compound; symmetry; case; method; result
Cu2 Hg1 O2 Se2 Sr2; I4/mmm, No. 139; -; HSE; "electronic DOS in a window of about ±0.2 eV centered on the Fermi energy 0.035 states/eV per atom; modulus of rigidity (Hill average) 24.87 GPa; polycrystalline Young's modulus (Hill) 66.62 GPa; elastic stiffness constant C11 140.4 GPa; elastic stiffness constant C12 75.41 GPa; elastic stiffness constant C13 37.72 GPa"
rhombohedral perovskite LaCuO3; -; +2.4% uniaxial strain along [0001], other dimensions held; DFT-LDA; electronic DOS in a window of about ±0.2 eV centered on the Fermi energy 0.283 states/eV per atom
Cu1 Ge4 Ni1; R-3m, No. 166; -; GGA-PBEsol; "electronic DOS in a window of about ±0.2 eV centered on the Fermi energy 0.359 states/eV per atom; modulus of rigidity (Hill average) 21.89 GPa; polycrystalline Young's modulus (Hill) 61.59 GPa; elastic stiffness constant C11 142.7 GPa; elastic stiffness constant C12 87.42 GPa; elastic stiffness constant C13 100.3 GPa"
Ag1 In1 Sb2; Pmm2, No. 25; -; v2-sregTM; "electronic DOS in a window of about ±0.2 eV centered on the Fermi energy 0.515 states/eV per atom; mean magnitude of the group velocity on the Fermi surface 7.782 10⁵ m/s"